Calculated properties

With RPBE on rescaled r²SCAN geometries, we obtain for Br migration by the interstitial mechanism in CoAl (Pm-3m) (remark: not checked against measurements; run without spin, though r2SCAN would give the crystal moments; the small cell strains the interstitial, raising its energy; the small cell strains the saddle, raising its energy) a migration barrier for 3D diffusion without ZPE correction of 0.43 eV and an E$_m$ for 3D diffusion (incl. r2SCAN ZPE) of 0.42 eV.

With HSE06 on r²SCAN geometries, we obtain for the 4H polytype of SiC (P6₃mc) with zinc substituted for 2.78% of its silicon atoms (1.3×10²¹ dopants per cm³) (periodic array of neutral dopants, site beside 4 C (hexagonal), at the undoped r2SCAN lattice, site symmetry 3m, no spin-orbit coupling) (remark: not checked against measurements; another form is close in energy, and other methods may prefer it) a calculated lowest unoccupied minus highest occupied band energy in the doped supercell over the k-point set of 0.098 eV.

Calculations on an aluminum-on-germanium substitution neighboring a nitrogen-on-oxygen substitution (AlGe–NO) in α-quartz GeO$_2$ (P3$_1$21) (in its lowest form at each charge) with HSE06 (remark: the supercell may bias an open shell's anisotropy; not checked against measurements) yield a formation energy sensitivity to equibiaxial tensile strain in the (001) plane for the defect with charge 0, ∂E$_{form}$/∂ε of -40 meV/%, a strain sensitivity of the defect formation energy under [100] uniaxial tensile stress, signed minimum over orientations (q = 0) of -32 meV/% and a maximum ∂E$_{form}$/∂ε over orientations, uniaxial tension along [100] with lateral relaxation, charge state 0 of 9 meV/%.

With r2SCAN, we obtain for interstitial S in Ti2N (P42/mnm) (most stable site, S takes a site of N and pushes that atom out, S next to 6 Ti, host N displaced off the lattice sites) a lowest of the three local vibrational mode energies of S (host atoms fixed) of 48 meV, a second-lowest of the three local vibrational mode energies of S (host atoms fixed) of 58 meV and a vibrational quantum hν of S in a rigid host (stiffest of three modes) of 58 meV.

Calculations on C on Al's site next to Ge on Al's site in alpha-Al2O3 (R-3c) (charge +1, spin 1/2, about C3 symmetry, nucleus: O with 1 C at 1.39 Å and 3 Al at 1.97 to 2.16 Å, 1.39 Å from the atom with the most spin, mean of 3 alike) with PBEsol on HSE06 geometries yield an a$_{iso}$(¹⁷O) of -11.0 MHz, an axial component of the ¹⁷O hyperfine tensor, (A∥ − A$_{iso}$)/2 of -13.4 MHz, a nuclear quadrupole coupling constant of ¹⁷O of -8.51 MHz and a site spin magnetisation (Voronoi-cell integration) of 0.074 electrons.

With PBE0-D3(BJ)/SMD//B3LYP-D4, we obtain for the aqueous cleavage of the Ti-O bond of Ti(OH)3-OSi(OH)3 (a cluster model of a silicate of Ti) by HF2⁻ (3 further explicit waters, etchant at 1 mol/L, a path on which the metal first binds the new group) (remark: this method missed its lab check; the change with temperature is unreliable; the metal has fewer neighbors than in many solids, so may react far more easily than its film; the metal may hold too few waters; ωB97M-V's barriers on metals are below measured ones; forms with a further bridge, which can be much lower, were left out) a log10 of the pseudo-first-order Eyring rate constant per bond in s⁻¹ at 80 °C and 1 mol/L etchant of 8.9.

With PBEsol + non-self-consistent spin-orbit coupling on rescaled r²SCAN geometries, we obtain for a free-standing 1.89 nm thick (110) film of HfSi2 (Cmcm) (32 atomic layers, both faces Si-terminated and cut 0.38 Å above the next Si layer, 300 K, current along [1-10]) (remark: not checked against measurements) a Sharvin conductance per unit width of 3.89 G₀/nm, a ballistic conductance per unit area of 0.160 ×10¹⁵ S/m², a ballistic conductance per unit area relative to bulk of 0.632 and a (σ/τ)/(σ/τ)_bulk at equal constant τ of 0.352.

Calculations on a Ga atom (bonded to 4 O at 1.83 to 1.87 Å) in amorphous In-Ga-Zn oxide (In:Ga:Zn = 5:1:6) (defect-free, quenched sample 5) with HSE06 on r²SCAN geometries (remark: such values missed their lab check; a learned potential made the glass) yield a quadrupole interaction constant C_Q of the ⁷¹Ga nucleus of 6.2 MHz.